Simulation summary

Task: estimate the HLE16 result for CsRbV₂N₄ [#216].
Answer: CBM effective mass 0.19 m0

Q: What does DFT (PBEsol) give for SnGeSeTe [#160] (remark: doubtful: the gap is so narrow that the bands may be inverted)?
A: The CBM effective mass is 0.12 m0.